DFT results

When the Fe9Hf2Th(10-12) surface in P6_3/mmc is calculated with r2SCAN meta-GGA, the work function φ is 3.81 eV.
We ran r2SCAN meta-GGA on the BeCo2Hf(110) surface in Fm-3m and found that its work function φ is 4.34 eV.
We ran r2SCAN meta-GGA on the (321) surface of A15 Nb3Al in Pm-3n and found that its work function φ is 3.77 eV.
When the (010) surface of Mn3Pd in Immm is calculated with r2SCAN meta-GGA, the work function φ is 3.82 eV.
We ran r2SCAN meta-GGA on the VTiN2(102) surface in Pmmn and found that its work function φ is 2.98 eV.
When the Co3CaO6(001) surface in Cmcm is calculated with r2SCAN meta-GGA, the work function φ is 1.94 eV.
We ran r2SCAN meta-GGA on the (321) surface of Y4MgIrSi2 in I4/mcm and found that its work function φ is 3.19 eV.
We ran r2SCAN meta-GGA on the (100) surface of YThCrCoSi4 in Pmmn and found that its work function φ is 4.08 eV.